Simulation summary

formula	symmetry	system	theory	remark	result
TeMoN2Br2	P-6m2	-	LAK	-	computed electronic band gap 0.00 eV
InGa4P4Sb	R3m	+1% [0001] uniaxial strain	PBEsol	-	strain energy 0.858 meV/atom; axial stress under uniaxial loading (tensile positive) 1.292 GPa
SrSi2	P6/mmm	-	PET-OMAD-S (machine-learned potential)	-	elastic tensor component C44 39.76 GPa; Poisson's ratio (Voigt–Reuss–Hill average) 0.360
Ca2TeSe	P4mm	P4mm order with 50% unlike pairs	PBE+D3(BJ)	-	formation energy per atom -1.91 eV atom⁻¹
MoN	P6_3/mmc	-	PBE+rVV10L	-	density of states N(E) averaged over approximately E_F ± 0.2 eV 0.390 states/eV per atom
minrecordite (CaZnC2O6)	-	-	PBE0@PBE	-	computed minimum vertical band gap 8.018 eV
LiLaHfTiO6	F-43m	at 2.5 GPa	PBEsol	doubtful	m_h* (harmonic average over directions) 1.399 mₑ
BaSrTi2O6	Cm	+1% [100] uniaxial strain	PBEsol	-	maximum first-shell bond length around strontium 2.978 Å